Computed values

Substitutional Pd on the Al site in InAl₇N₈ (indium aluminum nitride) (No. 8) (ordered compound, not a random alloy, Wyckoff site 2a, 4 × N at d_avg = 1.91 Å) was studied in DD-RSH-CAM, where its shortest Pd–N bond length, q = +2 equals 1.97 Å, its Pd displacement from the ideal lattice site, charge state +2 equals 0.03 Å, its shortest Pd–N bond length, q = +1 equals 1.98 Å, its Pd displacement from the ideal lattice site, charge state +1 equals 0.02 Å, its shortest Pd–N bond length, q = 0 equals 2.08 Å and its Pd displacement from the ideal lattice site, charge state 0 equals 0.03 Å.